Simulation summary

r²SCAN+D3(BJ) gives a neutral S interstitial in TiMoS4 [P-6m2, no. 187] (periodic cell with 24 atoms) a density of states within about 0.4 eV of the Fermi level of 0.169 states/eV per atom. optB88-vdW gives tin nitride (Sn3N4) [I-43d, no. 220] a formation energy of 0.14 eV/atom. DFT-PBE predicts that YBiSbO4Br [I4/mmm] (remark: doubtful: it includes the strain energy of another functional's geometry) has an energy of mixing from YBi2O4Br and YSb2O4Br in the P4/mmm structure of -12.29 meV/atom. DFT-PBEsol predicts that the (10-10) surface of Ti2NbAl3 [P-3m1, no. 164] (7.8 Å thick) has a work function of 4.09 eV.